Simulation summary

We ran an optimally tuned hybrid on Na3PO4 [Pmn21] and found that its computed energy band gap is 8.60 eV.
We ran DFT (r2SCAN) on Na₇Tl [No. 225] and found that its computed energy band gap is 0.00 eV.
When CdGaSbS [No. 160] (start: r²SCAN) is calculated with GW (G0W0@r²SCAN), the computed energy band gap is 0.98 eV.
We ran DFT (r2SCAN) on Mn₆CoOs [No. 65] and found that its computed energy band gap is 0.00 eV.
When LiScTeSe [No. 156] is calculated with DD-r²SCANH with spin-orbit coupling, the computed energy band gap is 1.87 eV.
When Cu2HgGeTe3S [Cm] is calculated with hybrid DFT (HSE06), the computed energy band gap is 0.38 eV.
We ran TASK on mazorite (Ba₃(PO₄)₂) and found that its computed energy band gap is 7.21 eV.
We ran hybrid DFT (HSE06) on CsNdZnTe3 [Cmcm] (remark: 4f levels left out) and found that its computed energy band gap is 2.00 eV.
When CoAsS [No. 198] is calculated with DD-r²SCANH with spin-orbit coupling, the computed energy band gap is 1.40 eV. Experiment gives CoAsS (cobaltite, Pca21) a band gap of 0.6 eV (298 K).
When moganite (SiO₂) is calculated with an optimally tuned hybrid, the computed energy band gap is 10.19 eV. In experiments on SiO2 (phase not stated), the band gap is 9.0 eV (300 K).
When Ba2TiO4 [P21/c] is calculated with DD-RSH-CAM with spin-orbit coupling, the computed energy band gap is 7.24 eV.
We ran hybrid DFT (HSE06) on AgCu2SbTe4 [I-42m] and found that its computed energy band gap is 0.00 eV.